According to r2SCAN on r2SCAN+rVV10 geometries, an O atom (in CO; bonded to C) of reacted W(CO)6 (split into C5O5W (on Ge) and CO (on Ge)) on bare Ge(100) slab with p(2×2) dimer buckling (coverage 0.78 × 10¹⁴ cm⁻²) (remark: other products may be lower; less sure, as electrons probably drifted into a level that the hole pulls down) has an O Bader charge (core-hole state, incl. hole charge) of -0.70 e and an extra electrons in the adsorbate's Bader volumes with the core hole relative to the ground state (overestimate of charge transfer) of 0.72.
According to rev-vdW-DF2, an ordered monolayer of the alkyne C20H38 (R-C≡CH → RCC* + ½ H2, R = octadecyl) on bare TiN(100) (4.48 molecules per nm², 2 per cell) (remark: this kind of calculation missed its lab check) has a height of the monolayer's topmost atom above that of the uncoated surface, excluding hydrogen atoms of 21.7 Å.
At the PBEsol on HSE06 geometries level, a H–Sn defect pair (H_{i}–Sn_{Ge}) in zinc-blende Si0.5Ge0.5 (an ordered alloy, charge 0, spin 1/2, about C3v symmetry, nucleus: Si with 4 Ge at 2.40 Å, 6.14 Å from the atom with the most spin, mean of 3 alike) (remark: this charge is never the stable one; sensitive to the k-mesh; rough, as it's sensitive to the k-mesh; the isotropic part lacks core polarization) shows an isotropic ²⁹Si hyperfine parameter A_iso of -3.42 MHz and a ²⁹Si anisotropic hyperfine parameter b (with A∥ = a + 2b) of -1.26 MHz.
According to r2SCAN + one-dimensional multiphonon theory with HSE06 coupling, Cu on Ti's site in anatase TiO2 (I41/amd) (net spin 4 μB at charge +1 and 3 μB at charge 0) (remark: the same atoms are lower as another defect; the host also self-traps holes; from an extrapolated curve; such values missed their lab check badly, and real capture can be far faster) has a σp(T = 300 K) for direct multiphonon capture of a hole at a defect of charge 0 of 9.6e-17 cm².
At the r²SCAN level, an extra Mg atom in amorphous Na2Si2O5 (charge +2, mean over cells' lowest sites) (remark: this method missed its lab check; a learned potential made the glass) shows a separation of the magnesium atom from its closest neighbor of 1.90 Å.
At the r2SCAN+rVV10 level, the etch step *AlF2 + *O + HF(g) + H2O(g) → *AlF2-F + *O-H + H2O(g), where F is shared with Al (HF splitting its H-F bond over AlF2 and O, with H2O as the proton's relay) on a-Al2O3 (7.2 F/nm²) (initial bond lengths of the site's one Al: Al–F 1.65 and 1.72 Å, Al–O 1.79 and 1.82 Å, 1.11 nm² surface cell) (remark: not checked against measurements; one patch of a glass that a learned potential made; one site of one small amorphous model; other bonds change too; the surface is metastable, as it has a lower form) shows an E_rxn (non-interacting products minus non-interacting reactants) of -0.66 eV, a reaction energy from separated reactants to separated products at the most favorable site found of -2.09 eV and a ΔE (separated reactants → adsorbed products) of -1.82 eV.
According to TASK, In_i near the amorphous SiO2/amorphous InGaZnO4 interface, model 2 (0.6 Å from interface 1 in a-SiO2, bonded to 6 O for q = +3 and to 6 O for q = +1) (remark: one site in one model; a metastable level in HSE06; the same calculation in HSE06 missed its lab check) has an ε(+2/+1) − E_VBM, a-InGaZnO4 of 1.14 eV.
At the r2SCAN with HSE06 band edges level, a substitutional Pt impurity at the Sr site (Pt_{Sr}) in cubic strontium titanium trioxide (best-case growth conditions for incorporation, μ_Pt = 0 eV and μ_Sr = -6.15 eV with the elemental standard states as zero) (remark: not checked against measurements) shows a ΔEf(q = +5) with the Fermi energy at the VBM of -3.43 eV, a ΔEf(q = +3) with the Fermi energy at the VBM of -0.66 eV, a ΔEf(q = +2) with the Fermi energy at the VBM of -0.33 eV, a ΔEf(q = +1) with the Fermi energy at the VBM of 0.32 eV, a ΔEf(q = 0) with the Fermi energy at the VBM of 1.90 eV and an energy of defect formation with the Fermi level at the gap centre of 1.90 eV.